Crystal  Symmetry  Case  Functional  Remark  Result
Ti5Co4Al  P4/mmm  -2% biaxial strain in the (110) plane  PET-OMat-S (machine-learned potential)  -  energy relative to the unstrained cell 7.963 meV/atom; mean in-plane stress, positive in tension -4.732 GPa
ordered HfSn₀.₅Ge₀.₅O₄  I-4m2, #119  +0.75% shear deformation between [110] and [001]  PET-OMAD-S+D3(BJ) (machine-learned potential)  -  energy relative to the unstrained cell 0.138 meV/atom; shear stress 0.508 GPa
gadolinium bismuth oxide (Gd₂BiO₂)  I4/mmm, #139  +2% biaxial strain parallel to (001), zero out-of-plane strain  CHGNet 0.3.0 (machine-learned potential)  -  energy relative to the unstrained cell 7.811 meV/atom; mean in-plane stress, positive in tension 2.845 GPa
MnFe6Ge6  P6/mmm  -1% uniaxial strain along [11-20]  SevenNet-l3i5 (machine-learned potential)  -  energy relative to the unstrained cell 0.672 meV/atom; uniaxial stress, positive in tension -1.605 GPa
magnesium lead zinc telluride (Mg₂PbZnTe₄)  Pm, #6  +1% strain applied along the [100] axis  PET-MAD-S 1.6 (machine-learned potential)  -  energy relative to the unstrained cell 0.329 meV/atom; uniaxial stress, positive in tension 0.316 GPa
Ta4Mo3  I4/mmm  +2% uniaxial strain along [100], other dimensions held  EAM (force field)  -  energy relative to the unstrained cell 6.215 meV/atom; uniaxial stress, positive in tension 5.747 GPa
Cd3Hg2Se2Te3  Cm  -0.8% biaxial strain in the (001) plane  DFT-PBEsol  doubtful: it relaxed to a cell whose proportions differ from the given one's by over 8%  energy relative to the unstrained cell 1.092 meV/atom; mean in-plane stress, positive in tension -0.619 GPa
Pt2Al  Pmma  +1.5% biaxial strain in the (001) plane  PET-OMAD-S (machine-learned potential)  -  energy relative to the unstrained cell 7.172 meV/atom; mean in-plane stress, positive in tension 5.196 GPa
C₈H₈OS₂  P-1, #2  +1.5% equibiaxial strain in (001)  rVV10  -  energy relative to the unstrained cell 0.265 meV/atom; mean in-plane stress, positive in tension 0.347 GPa
Nb12WO33  C2  +0.5% biaxial strain in the (100) plane  DFT-PBEsol  -  energy relative to the unstrained cell 0.370 meV/atom; mean in-plane stress, positive in tension 0.985 GPa
Sr₂CuO₂I  R-3m, #166  -2.4% equibiaxial strain in (0001)  PET-MAD-S 1.6 (machine-learned potential)  -  energy relative to the unstrained cell 8.843 meV/atom; mean in-plane stress, positive in tension -2.535 GPa
intermetallic Ta₃Nb₂Rh  P4/mmm, #123  -1.5% equibiaxial strain in (001)  MACE-MPA-0 (machine-learned potential)  -  energy relative to the unstrained cell 9.120 meV/atom; mean in-plane stress, positive in tension -5.565 GPa
ordered Mg₀.₅Zn₀.₅Ge₀.₅Si₀.₅As₂  I-4, #82  +2.4% strain applied along the [110] axis  DFT-PBEsol  -  energy relative to the unstrained cell 3.195 meV/atom; uniaxial stress, positive in tension 1.855 GPa
Fe3Co4Pd  Pm  +1.5% biaxial strain in the (001) plane, other dimensions held  EAM (force field)  -  energy relative to the unstrained cell 6.305 meV/atom; mean in-plane stress, positive in tension 5.538 GPa
Ge₂SnTe₄  C2/m, #12  -0.8% equibiaxial strain in (001)  PET-MAD-S 1.6 (machine-learned potential)  -  energy relative to the unstrained cell 0.650 meV/atom; mean in-plane stress, positive in tension -0.426 GPa
tausonite (strontium titanium oxide)  -  +1.5% shear deformation between [001] and [110]  rigid-ion Morse (force field)  -  energy relative to the unstrained cell 1.067 meV/atom; shear stress 1.889 GPa
ordered In₀.₇₅Al₀.₂₅As₀.₅Sb₀.₅  P-4m2, #115  uniaxially strained by +3.6% along [100], zero transverse strain  BEEF-vdW  -  energy relative to the unstrained cell 9.193 meV/atom; uniaxial stress, positive in tension 2.546 GPa
MgB₂GeO₆  R-3, #148  +4.5% shear deformation between [1-100] and [0001]  MACE-MPA-0 (machine-learned potential)  -  energy relative to the unstrained cell 3.999 meV/atom; shear stress 3.123 GPa
intermetallic Au₇Cu₂In₂  Immm, #71  +3% equibiaxial strain in (001)  DFT-r2SCAN  doubtful  energy relative to the unstrained cell 10.56 meV/atom
Pd8Sn3Pb  Pm  -3% uniaxial strain along [100], other dimensions held  PET-OMat-S (machine-learned potential)  -  energy relative to the unstrained cell 7.560 meV/atom; uniaxial stress, positive in tension -4.884 GPa
Eu₂H₃Cl  P-3m1, #164  +2.4% equibiaxial strain in (0001)  DFT-HSE06  doubtful: the result may have an error that comes from the set-up or the analysis  energy relative to the unstrained cell 3.469 meV/atom
ordered In₀.₄Al₀.₆P₀.₂As₀.₈  Imm2, #44  +2% equibiaxial strain in (001)  MACE-MPA-0+D3(BJ) (machine-learned potential)  -  energy relative to the unstrained cell 4.470 meV/atom; mean in-plane stress, positive in tension 1.446 GPa
Cd6LaSc  P4/mmm  -1.6% biaxial strain in the (001) plane  PET-OMAD-S (machine-learned potential)  -  energy relative to the unstrained cell 1.734 meV/atom; mean in-plane stress, positive in tension -0.778 GPa
iridium trioxide  R-3c, #167  +2% biaxial strain parallel to (11-20), zero out-of-plane strain  MACE-MPA-0 (machine-learned potential)  -  energy relative to the unstrained cell 6.885 meV/atom; mean in-plane stress, positive in tension 4.594 GPa
ordered Cs₂KSb₀.₅P₀.₅  P-6m2, #187  uniaxially strained by +2% along [0001], zero transverse strain  DFT-PBEsol  -  energy relative to the unstrained cell 1.111 meV/atom; uniaxial stress, positive in tension 0.403 GPa
Hf2ZrO  Cc  +1% biaxial strain in the (001) plane, other dimensions held  MACE-MPA-0 (machine-learned potential)  -  energy relative to the unstrained cell 3.986 meV/atom; mean in-plane stress, positive in tension 3.569 GPa
intermetallic TiCo₄Al₃  P4/mmm, #123  +2.4% biaxial strain parallel to (110), zero out-of-plane strain  PET-OMat-S (machine-learned potential)  -  energy relative to the unstrained cell 16.18 meV/atom; mean in-plane stress, positive in tension 8.467 GPa
intermetallic Ru₃Co₂  I4/mmm, #139  -2.4% strain applied along the [001] axis  DFT-PBEsol  -  energy relative to the unstrained cell 6.001 meV/atom; uniaxial stress, positive in tension -6.171 GPa
tantalum palladium sulfide (Ta₂PdS₆)  C2/m, #12  +3% equibiaxial strain in (100)  r2SCAN+D3(BJ)  -  energy relative to the unstrained cell 14.06 meV/atom; mean in-plane stress, positive in tension 3.742 GPa
HfSnS₂Te₂  P-3m1, #164  -2% equibiaxial strain in (0001)  rev-vdW-DF2  doubtful  energy relative to the unstrained cell 7.530 meV/atom
ZrNbSi₂Bi₂  P4mm, #99  -2.4% strain applied along the [001] axis  DFT-PBEsol  -  energy relative to the unstrained cell 5.509 meV/atom; uniaxial stress, positive in tension -3.571 GPa
InSb₃S₂Te₄  Pm, #6  +1% equibiaxial strain in (001)  rev-vdW-DF2  -  energy relative to the unstrained cell 1.089 meV/atom; mean in-plane stress, positive in tension 0.589 GPa